First-principles data

| compound | symmetry | case | functional | remark | result |
|---|---|---|---|---|---|
| RuSi | Pm-3m | in tension along [111], other stresses relaxed | DFT-r2SCAN | past the first instability in r2SCAN | lateral strain ε$_{lat}$ normal to the plane containing the load axis and [1$\bar{1}$0] at 10% longitudinal tensile strain -2.9 %; lateral strain ε$_{lat}$ normal to the plane containing the load axis and [1$\bar{1}$0] at 12.5% longitudinal tensile strain -3.4 %; lateral strain ε$_{lat}$ normal to the plane containing the load axis and [1$\bar{1}$0] at 15% longitudinal tensile strain -4.0 %; lateral strain ε$_{lat}$ normal to the plane containing the load axis and [1$\bar{1}$0] at 17.5% longitudinal tensile strain -4.6 %; lateral strain ε$_{lat}$ normal to the plane containing the load axis and [1$\bar{1}$0] at 20% longitudinal tensile strain -5.1 %; lateral strain ε$_{lat}$ normal to the plane containing the load axis and [1$\bar{1}$0] at 22.5% longitudinal tensile strain -5.7 % |
| Nb (columbium) | Im$\bar{3}$m, No. 229 | under uniaxial tension along [110], all other stress components relaxed | DFT-r2SCAN | the structure may change to another form before the highest stress; past the first instability in r2SCAN | lateral strain in the [001] direction at 30% elongation -5.9 %; lateral strain in the [001] direction at 32.5% elongation -6.4 %; lateral strain in the [001] direction at 35% elongation -6.8 %; lateral strain in the [001] direction at 37.5% elongation -7.2 %; lateral strain in the [001] direction at 40% elongation -7.4 %; lateral strain in the [001] direction at 42.5% elongation -7.7 % |
| Si$_3$N$_4$ (trisilicon tetranitride) | P6$_3$/m, No. 176 | β-Si$_3$N$_4$ structure, uniaxial compression along [10$\bar{1}$0], all other stress components relaxed | DFT-r2SCAN | - | transverse strain along [0001] at 0.8% compressive strain 0.1 %; transverse strain along [0001] at 2% compressive strain 0.2 %; transverse strain along [0001] at 4% compressive strain 0.5 %; transverse strain along [0001] at 6% compressive strain 0.8 %; transverse strain along [0001] at 8% compressive strain 1.2 %; transverse strain along [0001] at 10% compressive strain 1.6 % |
| GaN (gallium mononitride) | P6$_3$mc, No. 186 | hexagonal wurtzite, compressive loading parallel to [2$\bar{1}$$\bar{1}$0], cell otherwise free to deform | DFT-r2SCAN | - | transverse strain along [0001] at 0.8% compressive strain 0.1 %; transverse strain along [0001] at 2% compressive strain 0.3 %; transverse strain along [0001] at 4% compressive strain 0.6 %; transverse strain along [0001] at 6% compressive strain 0.9 %; transverse strain along [0001] at 8% compressive strain 1.2 %; transverse strain along [0001] at 10% compressive strain 1.4 % |